DFT results

At the DFT-PBEsol level, a neutral Sc vacancy defect (Vac_Sc) (site 2 of 2) in YLuSc2O6 (R3, rhombohedral) (40-atom supercell, referenced to the pure elements) shows a defect formation energy of 13.7 eV.
At the r2SCAN+rVV10 level, a neutral Tl vacancy defect (Vac_Tl) in Tl2CuNiF6 (P4/mmm, tetragonal) (30-atom supercell, referenced to the pure elements) (remark: not the ground state) shows a defect formation energy of 2.9 eV.
According to DFT (LDA), a neutral S antisite on the Se site (S_Se) (next to 3 Pt) in Sn3PtS6Se2 (P3m1, trigonal) (36-atom supercell, referenced to the pure elements) (remark: doubtful: it includes the strain energy of another functional's geometry) has a defect formation energy of -0.4 eV.
According to DFT-r2SCAN, a neutral Mo antisite on the Ta site (Mo_Ta) in TaW4Mo3 (Pmmm, orthorhombic) (32-atom supercell, referenced to the pure elements) has a defect formation energy of 0.3 eV.
At the LAK level, a neutral Pt vacancy defect (Vac_Pt) in NbPtS3Se (Pm, monoclinic) (24-atom supercell, referenced to the pure elements) (remark: doubtful: it includes the strain energy of another functional's geometry) shows a defect formation energy of 0.1 eV.
According to DFT-HSE06, a neutral Hf antisite on the Zr site (Hf_Zr) in HfZr2TiSi8 (Amm2, orthorhombic) (36-atom supercell, referenced to the pure elements) (remark: doubtful: it includes the strain energy of another functional's geometry) has a defect formation energy of 0.4 eV.
At the r2SCAN+D3(BJ)+SOC level, a neutral N vacancy defect (Vac_N) (site 2 of 3) in LuTaN2O (Pmc21, orthorhombic) (40-atom supercell, referenced to the pure elements) (remark: doubtful: it includes the strain energy of another functional's geometry) shows a defect formation energy of 3.9 eV.
At the DFT-HSE06 level, a neutral Ni antisite on the Mg site (Ni_Mg) (6-fold site) in Mg3Ni4P4 (C2/m, monoclinic) (33-atom supercell, referenced to the pure elements) (remark: doubtful: it includes the strain energy of another functional's geometry) shows a defect formation energy of 1.1 eV.
At the BEEF-vdW level, a neutral Zr vacancy defect (Vac_Zr) (11-fold site) in Zr5Zn2Sn (Fmmm, orthorhombic) (32-atom supercell, referenced to the pure elements) (remark: doubtful: it includes the strain energy of another functional's geometry) shows a defect formation energy of 2.0 eV.
According to r2SCAN+SOC, a neutral Ta vacancy defect (Vac_Ta) (site 1 of 3) in Ta3NbTi2C6 (P3m1, trigonal) (48-atom supercell, referenced to the pure elements) (remark: doubtful: it includes the strain energy of another functional's geometry) has a defect formation energy of 4.3 eV.
At the r2SCAN+rVV10 level, a neutral S vacancy defect (Vac_S) (site 2 of 2) in Ta6CoC3S6 (C2/m, monoclinic) (32-atom supercell, referenced to the pure elements) (remark: doubtful: it includes the strain energy of another functional's geometry) shows a defect formation energy of 3.1 eV.
At the DFT-HSE06 level, a neutral Ga interstitial (Ga_i) in In4Ga2N5As (P1, triclinic) (24-atom supercell, referenced to the pure elements) (remark: doubtful: it includes the strain energy of another functional's geometry) shows a defect formation energy of 3.2 eV.
According to vdW-DF2, a neutral Al vacancy defect (Vac_Al) in La5GaAl2 (I4/mcm, tetragonal) (32-atom supercell, referenced to the pure elements) (remark: doubtful: it includes the strain energy of another functional's geometry) has a defect formation energy of 1.1 eV.
According to DFT-r2SCAN, a neutral Mo antisite on the Ta site (Mo_Ta) (next to 10 Co, 3 Ni and 3 Ta) in Ta2MoCo8Ni (P3m1, trigonal) (36-atom supercell, referenced to the pure elements) (remark: doubtful: it includes the strain energy of another functional's geometry) has a defect formation energy of 0.7 eV.
According to DFT-PBEsol, a neutral S antisite on the Se site (S_Se) in ordered CdS0.5Se0.5 (Pmmn, orthorhombic) (32-atom supercell, referenced to the pure elements) has a defect formation energy of -0.2 eV.
At the DFT-HSE06 level, a neutral La vacancy defect (Vac_La) (site 1 of 2) in La6Rh2CoAu (R3, rhombohedral) (30-atom supercell, referenced to the pure elements) (remark: doubtful: it includes the strain energy of another functional's geometry) shows a defect formation energy of 0.9 eV.
According to DFT-HSE06, a neutral Sn antisite on the Si site (Sn_Si) (site 5 of 5) in ordered Si0.5Ge0.1Sn0.4 (Imm2, orthorhombic) (30-atom supercell, referenced to the pure elements) (remark: doubtful: it includes the strain energy of another functional's geometry) has a defect formation energy of -0.1 eV.
According to DFT-HSE06, a neutral Hf vacancy (site 3 of 3) in Hf3NbAl2C2 (P3m1) (32-atom cell, from the pure elements) (remark: doubtful: it includes the strain energy of another functional's geometry) has a defect formation energy of 6.4 eV.
According to SevenNet-l3i5 (machine-learned potential), a neutral O vacancy defect (Vac_O) in Tl3BO3 (thallium(I) orthoborate) (P63/m, hexagonal) (28-atom supercell, referenced to the pure elements) has a defect formation energy of 3.6 eV.
According to DFT-HSE06, a neutral Al interstitial in InAl5Sb6 (P3m1) (48-atom cell, from the pure elements) (remark: doubtful: it includes the strain energy of another functional's geometry) has a defect formation energy of 2.6 eV.
At the r2SCAN+D3(BJ) level, a neutral P vacancy defect (Vac_P) (site 2 of 4) in InGaPAs (R3m, rhombohedral) (48-atom supercell, referenced to the pure elements) (remark: doubtful: it includes the strain energy of another functional's geometry) shows a defect formation energy of 2.9 eV.
At the DFT-PBEsol level, a neutral Ge vacancy defect (Vac_Ge) in Co7Ge (Pmm2, orthorhombic) (Ge-rich environment, 32 atoms per supercell) shows a defect formation energy of 2.6 eV.
At the r2SCAN+SOC level, a neutral Y vacancy defect (Vac_Y) in Y2RhPd (P4/mmm, tetragonal) (32-atom supercell, referenced to the pure elements) (remark: doubtful: it includes the strain energy of another functional's geometry) shows a defect formation energy of 2.7 eV.
At the PET-OMat-S (machine-learned potential) level, a neutral Se vacancy defect (Va_Se) (site 5 of 8) in WMo2VSe8 (P3m1, trigonal) (36-atom supercell, referenced to the pure elements) (remark: doubtful: it includes the strain energy of another functional's geometry) shows a defect formation energy of 2.9 eV.